{"formula": "layered perovskite Sr5Ti4O13 (Ruddlesden-Popper) with 1 La and 1 Na in place of Sr for every 2 formula units", "case": "most stable ordering found, relaxed to zero stress, space group C2, a ≤ b in the undistorted Ruddlesden-Popper cell, single domain at 0 K, clamped lattice", "xc": "LDA", "remark": "the same calculation in r2SCAN+rVV10 missed its lab check; functionals disagree on whether it's polar; the cell is polar, so this may be a frozen ferroelectric's response; its symmetry isn't settled", "large-signal permittivity along b over ±1 MV/cm": 117, "induced dipole moment per unit volume along b in a 1 MV/cm field [μC/cm²]": 10.27, "energy-storage density W at E = 1 MV/cm (E ∥ b) [J/cm³]": 4.40}
{"formula": "amorphous Al2O3 capacitor with TiN(001) electrodes", "case": "O atom (bonded to 3 Al at 1.77 to 1.87 Å; 3.3 Å from the defect's centre; 5.4 Å into the amorphous Al2O3 from the electrode's outer plane) at an O vacancy (2.2 Å into the amorphous Al2O3 from the electrode's outer plane) in a stack", "xc": "LAK ΔSCF on r2SCAN geometries", "remark": "atoms' shifts narrowly missed their lab check; one small model of the interface; the stack has a lower, rebuilt form; the shift's zero is unsure by a few tenths of an eV", "ΔBE(O 1s) vs. the defect-free a-Al2O3 average at 3–5.5 Å from the metal [eV]": -0.19}
{"formula": "pristine Rh(111) slab", "case": "band of the in-plane vibration of H bonded to three Rh (the lower in wavenumber of 2 such; one mode per cell) at the reacting site before the step Br* + H* → HBr (earlier: HBr dissociates at a bond to H), A_cell = 1.0 nm²", "xc": "r2SCAN+rVV10", "remark": "such values missed their lab check in r2SCAN+rVV10", "band position (harmonic approximation) [cm-1]": 752, "harmonic wavenumber after deuteration (H → D) [cm-1]": 532}
{"formula": "InP (F-43m) with Sb on 3.12% of the P sites (6.1×10²⁰ cm⁻³)", "case": "periodic array of neutral dopants, at the undoped r2SCAN+rVV10 lattice, no spin-orbit coupling", "xc": "TASK on r2SCAN geometries", "remark": "not checked against measurements", "VBM energy of the doped crystal relative to the pristine VBM, after alignment at the host cores [eV]": 0.075, "unfolded spectral weight of the valence band maximum [%]": 95, "Sb-projected weight of the valence-band edge [%]": 8.2, "dopant-induced CB edge shift (host-core reference) [eV]": 0.022, "spectral weight retained by the conduction band edge [%]": 96, "Sb character of the CBM [%]": 0.7}
{"formula": "4H-SiC(11-20) with an overlayer of SiO2", "case": "C atom (bonded to 4 Si at 1.83 to 1.90 Å; 3.1 Å from the defect's centre; 2.2 Å into the 4H-SiC from the interface) at Si on C's site (charge 0; 3.7 Å into the 4H-SiC from the interface) in a stack", "xc": "r2SCAN ΔSCF on HSE06 geometries", "remark": "atoms' shifts narrowly missed their lab check; one small model of the interface", "shift in the carbon 1s core-electron binding energy from its mean inside the pristine 4H-SiC [eV]": -0.01}
{"formula": "protonolysis reaction CoCl2(g) + H2O2(g) → Co(OOH)Cl(g) + HCl(g)", "xc": "r2SCAN-D4//ωB97X-D3(BJ)", "remark": "the same calculation in ωB97M-V missed its lab check on transition metals' reaction enthalpies", "heat of reaction ΔH at 298 K [kJ mol⁻¹]": 34.9}
{"formula": "β-Si3N4(0001) with 6.0 NH2 and 6.0 NH per nm²", "case": "reaction N-H* + As(NMe2)3 → N-As(NMe2)2* + HNMe2 (first ligand exchange), 1.50 nm² cell", "xc": "r2SCAN+rVV10", "remark": "so low a frequency is only rough", "transition-state ν_imag (lower bound) [cm-1]": 185}
{"formula": "SiH2Cl/Cl-covered δ-Ni2Si(100) (b < a < c, Ni-terminated, 5.7 Cl/nm²)", "case": "lateral cell area: 1.05 nm²", "xc": "rev-vdW-DF2", "remark": "this method missed its lab check on clean surfaces", "formation energy E_f with respect to gaseous SiH4, HCl and H2 [eV]": -2.12, "shift in adsorption energy vs. the clean surface (positive if weaker) [eV]": 0.58}
{"formula": "attack of aqueous HF2⁻, accompanied by NH4⁺, that breaks the Ge–Ge bond of the Ge cluster model GeH(OH)2-GeH3", "case": "explicit solvation by 3 extra waters, 1 molar etchant in preassociated form, associative channel", "xc": "LC-ωPBE-D3(BJ)/SMD//B3LYP-D4", "remark": "this method missed its lab check; ωB97M-V's barriers for Ge and SiGe are far above those from measured etch rates", "free energy of activation ΔG_act (25 °C, max. rise from reactants or any prior minimum) [kJ mol⁻¹]": 152.2, "log₁₀(k_TST/s⁻¹) per bond (25 °C, [preassociated etchant] = 1 M)": -13.9}
{"formula": "monoclinic ZrO2", "sg": "No. 14", "case": "substitutional C on the O site adjacent to substitutional Sc on the Zr site, charge 0, spin 1/2, on the O site with 3 Zr at a mean 2.09 Å, about C1 symmetry, nucleus: O with 3 Zr at 2.01 to 2.11 Å, 2.82 Å from the atom with the most spin", "xc": "r2SCAN on HSE06 geometries", "remark": "this charge is never the stable one", "nuclear quadrupole coupling constant of ¹⁷O [MHz]": 0.75, "net unpaired spin inside the atomic Voronoi polyhedron [electrons]": 0.013}
{"formula": "O vacancy in amorphous In–Ga–O with a cation ratio In:Ga of 1:2", "case": "avg. over sites", "xc": "DD-PBE0 + transition-state theory with r2SCAN prefactors", "remark": "a learned potential made the glass; not checked against measurements; in r2SCAN it would probably ionise first at most sites; a larger cell would probably lower r2SCAN's barrier at most sites", "log10 of the vacancy hop rate (s⁻¹), lowest-barrier hop, charge state 0, 100 °C": -10.0, "log10 of the vacancy hop rate (s⁻¹), lowest-barrier hop, charge state 0, 400 °C": 0.5}
{"formula": "amorphous mixed oxide of indium, gallium and zinc in the atomic proportions 4:1:1", "case": "O atom (bonded to 3 In and 1 Zn at 1.95 to 2.25 Å), defect-free quenched configuration #5", "xc": "r2SCAN with semicore states", "remark": "such values missed their lab check; a learned potential made the glass", "C_Q(¹⁷O) [MHz]": 4.54}